DFT results

the aqueous conversion of [Cu(C2H7NO)(H2O)4]²⁺ (octahedral, doublet, ligand bound by 1 alcohol OH and 1 amine N, protonated at coordinated alcohol O) to [Cu(C2H7NO)(H2O)3]²⁺ (square pyramidal, doublet, ligand bound by 1 alcohol OH and 1 amine N, protonated at coordinated alcohol O), balanced by liquid water; ligand, in any protonation state: ethanolamine
functional: LC-ωPBE-D3(BJ)/SMD//B3LYP-D4 with no outer waters
remark: not checked against measurements
change in standard Gibbs free energy at 25 °C: -1.9 kJ/mol

aqueous conversion of [Hf(C2H4NO2)(OH)3(H2O)2] (distorted pentagonal bipyramidal, singlet, ligand bound by 1 O on N and 1 carbonyl O, protonated at amide N) to [Hf(C2H4NO2)(OH)3] (trigonal bipyramidal, singlet, ligand bound by 1 O on N and 1 carbonyl O, protonated at amide N), balanced by liquid water; ligand, in any protonation state: acetohydroxamate
functional: LC-ωPBE-D3(BJ)/SMD//B3LYP-D4 with no outer waters
remark: not checked against measurements
change in standard Gibbs free energy at 25 °C: -11.9 kJ/mol

the aqueous conversion of [Sc(NO3)(H2O)5]²⁺ (pentagonal bipyramidal, singlet, ligand bound by 2 O) to [Sc(NO3)(H2O)6]²⁺ (square antiprismatic, singlet, ligand bound by 2 O), balanced by liquid water; ligand, in any protonation state: nitrate
functional: r²SCAN-D4/SMD//B3LYP-D4 with no outer waters
remark: not checked against measurements
change in standard Gibbs free energy at 25 °C: 9.3 kJ/mol

aqueous conversion of [TaF4(OH)(H2O)] (octahedral, singlet) to [TaF4(OH)(H2O)2] (capped octahedral, singlet), liquid water as the balancing species
functional: ωB97M-V/SMD//B3LYP-D4 with 12 explicit outer waters and a learned potential's vibrations
remark: not checked against measurements; unsure by about 10 kJ/mol
change in standard Gibbs free energy at 25 °C: 23.0 kJ/mol

aqueous conversion of [Hg(C2H3N3)(H2O)5]²⁺ (octahedral, singlet, ligand bound by 1 ring N, protonated at ring N) to [Hg(C2H3N3)(H2O)3]²⁺ (tetrahedral, singlet, ligand bound by 1 ring N, protonated at ring N), balanced by liquid water; ligand, in any protonation state: 1,2,4-triazole
functional: ωB97M-V/SMD//B3LYP-D4 with no outer waters
remark: not checked against measurements
change in standard Gibbs free energy at 25 °C: -2.1 kJ/mol

aqueous conversion of [HfCl(OH)2(H2O)4]⁺ (pentagonal bipyramidal, singlet) to [HfCl(OH)2(H2O)5]⁺ (dodecahedral, singlet), liquid water as the balancing species
functional: ωB97M-V/SMD//B3LYP-D4 with no outer waters
remark: not checked against measurements
change in standard Gibbs free energy at 25 °C: 15.3 kJ/mol

the aqueous conversion of [Sn(C2H8N2)(H2O)2]²⁺ (distorted seesaw, singlet, ligand bound by 2 amine N) to [Sn(C2H9N2)(OH)(H2O)3]²⁺ (square pyramidal, singlet, ligand bound by 1 amine N, protonated at amine N), balanced by liquid water; ligand, in any protonation state: ethylenediamine
functional: r²SCAN-D4/SMD//B3LYP-D4 with no outer waters
remark: not checked against measurements
change in standard Gibbs free energy at 25 °C: 12.8 kJ/mol

aqueous conversion of [Ni(C2H3O2)2(H2O)3] (distorted octahedral, triplet, ligand bound by 3 carboxyl O) to [Ni(C2H3O2)2(H2O)2] (octahedral, triplet, ligand bound by 4 carboxyl O), balanced by liquid water; ligand, in any protonation state: acetate
functional: r²SCAN-D4/SMD//B3LYP-D4 with no outer waters
remark: not checked against measurements
change in standard Gibbs free energy at 25 °C: 4.0 kJ/mol

aqueous conversion of [Mn(NH3)(OH)(H2O)4]⁺ (octahedral, sextet) to [Mn(NH3)(OH)(H2O)3]⁺ (trigonal bipyramidal, sextet), liquid water as the balancing species
functional: PBE0-D3(BJ)/SMD//B3LYP-D4 with no outer waters
remark: not checked against measurements
change in standard Gibbs free energy at 25 °C: -2.0 kJ/mol

aqueous conversion of [Mn(C2H4O7P2)(H2O)4]²⁻ (octahedral, sextet, ligand bound by 2 phosphoryl O, protonated at alcohol O) to [Mn(C2H4O7P2)(H2O)3]²⁻ (trigonal bipyramidal, sextet, ligand bound by 2 phosphoryl O, protonated at alcohol O), balanced by liquid water; ligand, in any protonation state: 1-hydroxyethane-1,1-diphosphonate
functional: LC-ωPBE-D3(BJ)/SMD//B3LYP-D4 with no outer waters
remark: not checked against measurements
change in standard Gibbs free energy at 25 °C: 3.4 kJ/mol

aqueous conversion of [PbF(H2O)3]⁺ (distorted seesaw, singlet) to [PbF(H2O)2]⁺ (trigonal pyramidal, singlet), liquid water as the balancing species
functional: LC-ωPBE-D3(BJ)/SMD//B3LYP-D4 with no outer waters
remark: not checked against measurements
change in standard Gibbs free energy at 25 °C: -2.9 kJ/mol

aqueous conversion of C2H8O7P2 (singlet, closed by a hydrogen bond from an acidic OH to another of its oxygens, protonated at alcohol O and phosphoryl O ×4) to C2H8O7P2 (singlet, protonated at alcohol O and phosphoryl O ×4), ligand, in any protonation state: 1-hydroxyethane-1,1-diphosphonate
functional: LC-ωPBE-D3(BJ)/SMD//B3LYP-D4 with no outer waters
remark: not checked against measurements
change in standard Gibbs free energy at 25 °C: 6.3 kJ/mol

aqueous conversion of [Al(C5H7O2)(OH)(H2O)3]⁺ (octahedral, singlet, ligand bound by 2 carbonyl O) to [Al(C5H7O2)(OH)(H2O)2]⁺ (trigonal bipyramidal, singlet, ligand bound by 2 carbonyl O), balanced by liquid water; ligand, in any protonation state: acetylacetonate
functional: r²SCAN-D4/SMD//B3LYP-D4 with no outer waters
remark: not checked against measurements
change in standard Gibbs free energy at 25 °C: 12.5 kJ/mol

the aqueous conversion of [Fe(C4H5O4)(OH)(H2O)4]⁺ (octahedral, sextet, ligand bound by 1 carboxyl O, protonated at carboxyl O) to [Fe(C4H4O4)(H2O)4]⁺ (octahedral, sextet, ligand bound by 2 carboxyl O), balanced by liquid water; ligand, in any protonation state: succinate
functional: LC-ωPBE-D3(BJ)/SMD//B3LYP-D4 with no outer waters
remark: not checked against measurements
change in standard Gibbs free energy at 25 °C: 12.3 kJ/mol

the aqueous conversion of [Cr(HO2)2(OH)(H2O)3] (octahedral, quartet, ligand bound by 2 O, protonated at O ×2) to [Cr(HO2)(O2)(H2O)3] (octahedral, quartet, ligand bound by 3 O, protonated at O), balanced by liquid water; ligand, in any protonation state: peroxide
functional: ωB97M-V/SMD//B3LYP-D4 with no outer waters
remark: not checked against measurements
change in standard Gibbs free energy at 25 °C: 11.3 kJ/mol

aqueous conversion of [SnCl2(H2O)2] (seesaw, singlet) to [SnCl2(H2O)] (trigonal pyramidal, singlet), liquid water as the balancing species
functional: ωB97M-V/SMD//B3LYP-D4 with 12 explicit outer waters and a learned potential's vibrations
remark: not checked against measurements; unsure by about 10 kJ/mol
change in standard Gibbs free energy at 25 °C: 5.0 kJ/mol